Simulation summary

Task: estimate the HSE06 result for N_{O} (4-fold site) in BaCO₃ (Imm2) (site fraction 1/18).
Answer: calculated energy of the lowest unoccupied state relative to the highest occupied state 3.471 eV, net spin magnetisation per cell 1 μ_B and max. atomic spin moment ms 0.586 μ_B

Q: What does r2SCAN+rVV10 give for a neutral Ga interstitial in GaAl4B3P8 (Cm) (32-atom cell)?
A: The calculated energy of the lowest unoccupied state relative to the highest occupied state is 0.000 eV.

Task: estimate the mBEEF result for Pb substituting for Sn in RbSnBi (P63mc) (1 in 8).
Answer: calculated energy of the lowest unoccupied state relative to the highest occupied state 0.178 eV

Q: What does rev-vdW-DF2 give for Au substituting for Zn in Cd3ZnS3Te (P3m1) (1 in 4)?
A: The calculated energy of the lowest unoccupied state relative to the highest occupied state is 0.000 eV.

Q: What does PBE0 give for Hg_{Mn}⁰ in mercury manganese oxide HgMnO₃ (R-3) (40-atom supercell)?
A: The calculated energy of the lowest unoccupied state relative to the highest occupied state is 1.862 eV, the net spin magnetisation per cell is 1 μ_B and the max. atomic spin moment ms is 2.748 μ_B.

Task: estimate the HSE06 result for Ga substituting for Sn in RbSn2Cl5 (I4/mcm) (25% Ga).
Answer: calculated energy of the lowest unoccupied state relative to the highest occupied state 1.803 eV, net spin magnetisation per cell 1 μ_B and max. atomic spin moment ms 0.411 μ_B

Task: estimate the LDA result for In2AlAs3 (P21).
Answer: calculated energy of the lowest unoccupied state relative to the highest occupied state 0.121 eV

Task: estimate the GGA-PBEsol result for a neutral H vacancy in a sheet of VSe2H (48-atom cell).
Answer: calculated energy of the lowest unoccupied state relative to the highest occupied state 0.348 eV

Task: estimate the AM05 result for a neutral O vacancy (next to 1 Pb, 1 Ti and 1 Zr) in Pb2ZrTiO6 (Cm) (40-atom cell).
Answer: calculated energy of the lowest unoccupied state relative to the highest occupied state 1.135 eV

Q: What does HSE06 give for Liᵢ⁰ in sodium thallium cadmium telluride NaTlCdTe₂ (C2/m) (30-atom supercell)?
A: The calculated energy of the lowest unoccupied state relative to the highest occupied state is 0.000 eV.

Q: What does DD-RSH-CAM give for Te_{P} in SnPS₃ (P2₁/c) (site fraction 1/8)?
A: The calculated energy of the lowest unoccupied state relative to the highest occupied state is 1.326 eV, the net spin magnetisation per cell is 1 μ_B and the max. atomic spin moment ms is 0.364 μ_B.

Task: estimate the r2SCAN+D3(BJ) result for As substituting for Se (site 3 of 3) in K2TeSe3 (P21/c) (1 in 12).
Answer: calculated energy of the lowest unoccupied state relative to the highest occupied state 0.000 eV

Q: What does DD-PBE0 give for Ti_{Nb} (8-fold site) in sodium niobium oxide NaNb₃O₈ (Ibam) (site fraction 1/6)?
A: The calculated energy of the lowest unoccupied state relative to the highest occupied state is 0.000 eV, the net spin magnetisation per cell is 1 μ_B and the max. atomic spin moment ms is 0.113 μ_B.

Q: What does HSE06 give for Ir substituting for Ta in M-type GdTaO4 (C2/c) (1 in 4)?
A: The calculated energy of the lowest unoccupied state relative to the highest occupied state is 1.534 eV, the net spin magnetisation per cell is 30 μ_B and the max. atomic spin moment ms is 6.943 μ_B.

Q: What does GGA-PBEsol give for Sb_{Se} in silver copper indium selenide AgCuIn₂Se₄ (I-42m) (site fraction 1/16)?
A: The calculated energy of the lowest unoccupied state relative to the highest occupied state is 0.000 eV.

Q: What does rev-vdW-DF2 give for V_{Al}⁰ (next to 4 Sb) in GaAlAsSb (P-4m2) (32-atom supercell)?
A: The calculated energy of the lowest unoccupied state relative to the highest occupied state is 0.000 eV.

Task: estimate the rVV10 result for As_{Cd} in cinnabar CdTe (P3₁21) (site fraction 1/12).
Answer: calculated energy of the lowest unoccupied state relative to the highest occupied state 0.000 eV

Task: estimate the GW (G0W0@r2SCAN) result for Ag substituting for In in thortveitite-type In2Ge2O7 (C2/m) (1 in 6).
Answer: calculated energy of the lowest unoccupied state relative to the highest occupied state 1.977 eV

Q: What does PBEsol+D3(BJ) give for Ga7P2Sb5 (Cm)?
A: The calculated energy of the lowest unoccupied state relative to the highest occupied state is 0.000 eV.

Q: What does vdW-DF3-opt1 give for V_{As}⁰ in Ga₄PAs₂Sb (Amm2) (32-atom supercell)?
A: The calculated energy of the lowest unoccupied state relative to the highest occupied state is 0.000 eV.

Q: What does AM05 give for Re substituting for Ga in Ga2S2Te (I41md) (1 in 16)?
A: The calculated energy of the lowest unoccupied state relative to the highest occupied state is 0.496 eV.

Task: estimate the DSH result for Ag_{Al} (site 2 of 2) in calcium aluminum oxide CaAl₂O₄ (P2₁/m) (site fraction 1/8).
Answer: calculated energy of the lowest unoccupied state relative to the highest occupied state 4.380 eV

Q: What does LDA give for V_{Te}⁰ (next to 1 Mg, 2 Pb and 3 Sn) in magnesium lead tin telluride MgPbSn₂Te₄ (P2/m) (32-atom supercell)?
A: The calculated energy of the lowest unoccupied state relative to the highest occupied state is 0.000 eV.

Q: What does GGA-PBEsol give for a neutral Sn-on-Se antisite (site 2 of 4) in Pb4SnSe4Te (Cm) (30-atom cell)?
A: The calculated energy of the lowest unoccupied state relative to the highest occupied state is 0.000 eV.